First-principles data

With HISS, we obtain for Nb2Mn3Pt [No. 194] (remark: doubtful: it relaxed to a cell whose proportions differ from the given one's by over 8%) a density of states within about 0.4 eV of the Fermi energy of 0.486 states/eV per atom.
With r2SCAN meta-GGA, we obtain for the point defect Va_Al⁰ in Ti3AlN2 [No. 194] (48 atoms/cell) a density of states within about 0.4 eV of the Fermi energy of 0.535 states/eV per atom.
With HSE06 hybrid DFT, we obtain for the point defect La_Ta (6-fold site) in Ta4AlC3 [No. 194] (dopant: La, 4.17%) a density of states within about 0.4 eV of the Fermi energy of 0.223 states/eV per atom.
With r²SCAN+rVV10, we obtain for a nanosheet of PtPdTe3Se a density of states within about 0.4 eV of the Fermi energy of 0.462 states/eV per atom.
With r²SCAN+D3(BJ), we obtain for the point defect Hf_Au⁰ in Hf4AuSnN2 [No. 187] (32 atoms/cell) a density of states within about 0.4 eV of the Fermi energy of 0.406 states/eV per atom.
Calculations on the point defect Va_Hf⁰ (next to 2 Hf, 5 Sc and 5 Zr) in Sc3Hf4Zr4 [No. 2] (44 atoms/cell) with SG4 yield a density of states within about 0.4 eV of the Fermi energy of 1.430 states/eV per atom.
With rVV10, we obtain for Y3RhAgPdGa3 [P-6] a density of states within about 0.4 eV of the Fermi energy of 0.713 states/eV per atom.
Calculations on the point defect Va_Ir⁰ (next to 6 Al and 5 Cu) in Ir2Cu3Al3 [No. 156] (32 atoms/cell) with optB88-vdW yield a density of states within about 0.4 eV of the Fermi energy of 0.365 states/eV per atom.
With HSE06 hybrid DFT, we obtain for the point defect Co_Ru in NbRuNiAl [No. 119] (1 out of 8) a density of states within about 0.4 eV of the Fermi energy of 0.344 states/eV per atom, a spin polarization near the Fermi level of 24.88 %, a total spin moment per cell of 3.912 μ_B and a largest local spin magnetic moment μ_spin of 1.658 μ_B.
Calculations on the point defect Pb_In (6-fold site) in Ni2Ag2In5Bi [No. 156] (1 out of 15) with MS-PBEl yield a density of states within about 0.4 eV of the Fermi energy of 0.427 states/eV per atom.
With HSE06 hybrid DFT, we obtain for a neutral Fe-on-Cr antisite in Fe2CrCSn [P4/mmm] (30-atom cell) a density of states within about 0.4 eV of the Fermi energy of 0.344 states/eV per atom, a spin polarization near the Fermi level of -22.56 %, a total spin moment per cell of 45.88 μ_B and a largest local spin magnetic moment μ_spin of 2.807 μ_B.
Calculations on the point defect Al_Zn in ZnInSn [No. 216] (1 out of 8) with DFT (PBEsol) yield a density of states within about 0.4 eV of the Fermi energy of 0.452 states/eV per atom.
Calculations on Zr2S3 [No. 163] with r²SCAN+SOC yield a density of states within about 0.4 eV of the Fermi energy of 0.422 states/eV per atom.
With optPBE-vdW, we obtain for a neutral Ca vacancy (12-fold site) in Ca3Pt2Ga9 [C2/m] (28-atom cell) a density of states within about 0.4 eV of the Fermi energy of 0.339 states/eV per atom.
Calculations on Cu substituting for Al in AlB2 [P6/mmm] (1 in 18) with r2SCAN meta-GGA yield a density of states within about 0.4 eV of the Fermi energy of 0.099 states/eV per atom.
With HSE06 hybrid DFT, we obtain for Zr2TeSe [No. 26] a density of states within about 0.4 eV of the Fermi energy of 0.315 states/eV per atom, a Hill shear modulus of 52.58 GPa, a VRH-averaged elastic modulus E of 133.8 GPa, a highest Gamma-point phonon wavenumber of the calculated cell of 239.8 cm⁻¹, a νH of 0.273 and an isotropic aggregate VP of 4.835 km s⁻¹.
With r2SCAN meta-GGA, we obtain for the point defect Va_C⁰ in Hf4SnC2As [No. 187] (32 atoms/cell) a density of states within about 0.4 eV of the Fermi energy of 0.330 states/eV per atom.
Calculations on the point defect W_Ta in Zr2TaRh [No. 123] (1 out of 8) with HSE06 hybrid DFT yield a density of states within about 0.4 eV of the Fermi energy of 0.602 states/eV per atom.
With DFT (PBEsol), we obtain for the point defect Ga_Zn in Mg3Pt3Zn2 [No. 193] (1 out of 8) a density of states within about 0.4 eV of the Fermi energy of 0.373 states/eV per atom.
Calculations on the point defect Ga_Sn in Mo6SnSe8 [No. 148] (1 out of 4) with GFN1-xTB (tight binding) yield a density of states within about 0.4 eV of the Fermi energy of 0.824 states/eV per atom.
With r²SCAN+SOC, we obtain for HfTiSi4 [No. 51] a density of states within about 0.4 eV of the Fermi energy of 0.255 states/eV per atom.
Calculations on the point defect Pb_Al (4-fold site) in Al4Hf2NbC6 [No. 166] (1 out of 16) with r²SCAN+SOC yield a density of states within about 0.4 eV of the Fermi energy of 0.135 states/eV per atom.
Calculations on the point defect Nb_Ag in 2H-Ag (dopant: Nb, 2.78%) with DFT-LDA yield a density of states within about 0.4 eV of the Fermi energy of 0.391 states/eV per atom.
Calculations on WTiMo2Se7S [P1] (far pair) with DFT-LDA yield a density of states within about 0.4 eV of the Fermi energy of 0.386 states/eV per atom.
With SG4, we obtain for Nb2V3Al [No. 194] a density of states within about 0.4 eV of the Fermi energy of 1.100 states/eV per atom.
Calculations on Ni substituting for Mo in A15 Mo3Pt [Pm-3n] (1 in 24) with r2SCAN meta-GGA yield a density of states within about 0.4 eV of the Fermi energy of 0.917 states/eV per atom.
Calculations on MnAu5Cu [P4/mmm] with r2SCAN meta-GGA yield a density of states within about 0.4 eV of the Fermi energy of 0.255 states/eV per atom and a largest local spin magnetic moment μ_spin of 4.489 μ_B.
With r²SCAN+SOC, we obtain for the point defect As_i⁰ in Ca2Cu2AsSb [No. 187] (24 atoms/cell) a density of states within about 0.4 eV of the Fermi energy of 0.252 states/eV per atom.
Calculations on the point defect Va_In⁰ in AgAu2InSb2 [No. 115] (24 atoms/cell) with DFT (PBEsol) yield a density of states within about 0.4 eV of the Fermi energy of 0.367 states/eV per atom.
With GAM, we obtain for Fe8Co [I4/mmm] a density of states within about 0.4 eV of the Fermi energy of 0.711 states/eV per atom, a spin polarization near the Fermi level of -63.51 % and a largest local spin magnetic moment μ_spin of 2.739 μ_B.
With DFT (PBEsol), we obtain for Ti3PdAl2 [No. 65] a density of states within about 0.4 eV of the Fermi energy of 0.992 states/eV per atom.
With rev-vdW-DF2, we obtain for Fe substituting for W (site 2 of 2) in NbW2MoS8 [Pmm2] (1 in 4) a density of states within about 0.4 eV of the Fermi energy of 0.402 states/eV per atom, a spin polarization near the Fermi level of 24.22 %, a total spin moment per cell of 1.555 μ_B and a largest local spin magnetic moment μ_spin of 1.365 μ_B.